{"compound": "TlClO3", "space_group": "R3m, #160", "system": "holes", "method": "HSE06 + SOC", "Seebeck coefficient at 600 K and a carrier concentration of 1e+18 cm⁻³ [μV K⁻¹]": 804, "Seebeck coefficient at 600 K and a carrier concentration of 1e+19 cm⁻³ [μV K⁻¹]": 606, "Seebeck coefficient at 600 K and a carrier concentration of 1e+20 cm⁻³ [μV K⁻¹]": 409, "Seebeck coefficient at 600 K and a carrier concentration of 1e+21 cm⁻³ [μV K⁻¹]": 219}